When AuAg2 (C2/m, No. 12) (-0.75% isotropic strain within the (001) plane) is calculated with r²SCAN, the lattice constant a is 10.76 Å, the lattice constant b is 2.855 Å, the lattice constant c is 7.013 Å, the density is 13.22 g/cm³, the mean distance to the nearest neighbour is 2.855 Å and the shortest distance from Ag to its first shell of neighbours is 2.855 Å.
We ran PET-OMAD-S (machine-learned potential) on rock-salt SnP (Fm-3m, No. 225) and found that its volume is 21 Å³ per atom.
We ran BEEF-vdW on Hf3Ti3Mo2Ga4 (C2/m) and found that its density of states within about 0.4 eV of the Fermi level is 0.544 states/eV per atom and its energy of mixing from Ti3MoGa2 and Hf3MoGa2 in the Cmmm structure is 29.42 meV/atom.
When CoGaGe (F-43m, No. 216) is calculated with GGA-PBEsol, the bulk modulus is 140 GPa.
We ran PET-OMat-S (machine-learned potential) on Hf3ZrCN3 (Pm-3m) (+0.8% biaxial strain in the (110) plane) and found that its energy relative to the unstrained cell is 2.308 meV/atom and its mean in-plane stress, positive in tension is 3.801 GPa.
When Na6OSe2 (P-3m1, No. 164) is calculated with SevenNet-l3i5+D3(BJ) (machine-learned potential), the elastic constant C44 is 24.70 GPa, the Poisson's ratio (Hill average) is 0.238, the longitudinal speed of sound in a polycrystal is 4.613 km/s, the transverse speed of sound in a polycrystal is 2.705 km/s and the elastic Debye temperature is 332.3 K.
When MgZn3Zr4Rh4 (I4mm, No. 107) (uniaxially strained by -2.4% along [001]) is calculated with HSE12s, the volume is 17 Å³ per atom.
We ran HSE06+D3 on InSiTe3 (P-31m) and found that its calculated smallest direct gap is 1.316 eV.
We ran GGA-PBEsol on C49 HfGe2 and found that its density of states within about 0.2 eV of the Fermi level is 0.267 states/eV per atom.
We ran HSE03+SOC on BaLa (P-3m1) (on the lattice of BaSr) and found that its calculated band gap is 0.0 eV.
When Co2Al2Si (P-3m1, No. 164) (uniaxially strained by -2% along [0001]) is calculated with MACE-MPA-0 (machine-learned potential), the volume is 13 Å³ per atom.
When ZrRuFePb (F-43m) is calculated with SevenNet-0 (machine-learned potential) (remark: without LO-TO splitting), the top optical phonon is 155 cm⁻¹.
We ran GGA-PBEsol on CdMg4S4Se (I-4m2, No. 119) (-4.5% isotropic strain within the (110) plane) and found that its calculated band gap is 2.4 eV.
When AgGa5Te8 (P-42m, No. 111) is calculated with r²SCAN+rVV10 (remark: doubtful: it includes the strain energy of another functional's geometry), the energy of formation is -0.4 eV per atom.
We ran r²SCAN on Rb2TeBr6 (I4/m, No. 87) and found that its volume is 36 Å³ per atom.
We ran GGA-PBEsol on Y2Ga2AlN5 (R-3m) and found that its elastic constant C13 is 97.08 GPa, its elastic constant C33 is 403.4 GPa, its elastic constant C44 is 92.40 GPa, its Poisson's ratio (Hill average) is 0.298, its longitudinal speed of sound in a polycrystal is 7.175 km/s and its transverse speed of sound in a polycrystal is 3.850 km/s.
When CdZnS2 (R3m, No. 160) is calculated with r²SCAN, the volume is 22 Å³ per atom.
When TaZr2Se6 (P-3m1, No. 164) is calculated with r²SCAN+D3(BJ), the lowest optical phonon at the zone centre (negative if imaginary) is 21.04 cm⁻¹.
When Sc2Ag3 (I4/mmm) (at 10 GPa) is calculated with r²SCAN, the lattice constant a is 3.396 Å, the lattice constant c is 15.21 Å, the density is 7.827 g/cm³, the mean distance to the nearest neighbour is 2.827 Å, the shortest distance from Sc to its first shell of neighbours is 2.815 Å and the longest distance from Sc to its first shell of neighbours is 3.396 Å.
When InGaBAlP4 (Pm, No. 6) is calculated with GFN1-xTB (tight binding), the volume is 20 Å³ per atom.
When Zr2Pd3Ag (P4mm, No. 99) is calculated with BEEF-vdW, the energy of formation is -0.6 eV per atom.
When spinel MnV2O4 (at the lattice parameters of ZnV2O4) is calculated with GGA-PBEsol, the calculated band gap is 0.0 eV.
We ran HSE06 on InCuS2 (P3m1, No. 156) (at the lattice parameters of YCuS2) and found that its calculated smallest direct gap is 1.216 eV. When unstrained InCuS2 (chalcopyrite, I-42d) is measured, the band gap is 1.53 eV (300 K).
We ran rVV10 on CaThIBr5 (P1, No. 1) and found that its energy of formation is -2.1 eV per atom.
When Ir4PdAuZn6 (I4/mmm, No. 139) ([001] axis strained by +2%, remaining dimensions unchanged) is calculated with PET-MAD-S 1.6 (machine-learned potential), the energy relative to the unstrained cell is 3.920 meV/atom and the uniaxial stress, positive in tension is 4.354 GPa.
When Pb2AlTaO6 (Fm-3m, No. 225) (-3% isotropic strain within the (001) plane) is calculated with LDA, the volume is 11 Å³ per atom.
We ran GGA-PBEsol on 4H-Cu (P63/mmc, No. 194) and found that its transverse speed of sound in a polycrystal is 2.478 km/s and its elastic Debye temperature is 368.9 K. As measured, Cu (Fm-3m) has a transverse speed of sound of 2325 m/s (293 K). As measured, Cu (phase not stated) has a Debye temperature of 330 K (fitted to electrical resistivity).
When VNiGa (I4mm, No. 107) (at the lattice parameters of VRuGa) is calculated with LDA, the density of states within about 0.2 eV of the Fermi level is 1.038 states/eV per atom and the mean Fermi velocity is 2.567 10⁵ m/s.
We ran PET-OMat-S (machine-learned potential) on hexagonal Gd2O3 (P-3m1) (-3.6% biaxial strain in the (10-10) plane) and found that its lowest optical phonon at the zone centre (negative if imaginary) is 105.2 cm⁻¹.
When AgAlSeS (Cc, No. 9) is calculated with r²SCAN, the density is 4.470 g/cm³, the mean distance to the nearest neighbour is 2.366 Å, the lattice constant a is 8.289 Å, the lattice constant b is 8.304 Å, the lattice constant c is 6.678 Å and the β of the conventional cell is 127.4 °.
We ran HSE06 on Pt2AgAu (P2/m, No. 10) and found that its density of states within about 0.2 eV of the Fermi level is 0.341 states/eV per atom and its mean Fermi velocity is 8.638 10⁵ m/s.
We ran PET-OMat-S (machine-learned potential) on Tl3NbSe4 (I-43m, No. 217) and found that its volume is 33 Å³ per atom.